1. gaseous InCl3(OH2)⁺, doublet, cation of: aquatrichloroindium: ωB97X-D3(BJ) largest ∠Cl–In–O 102 deg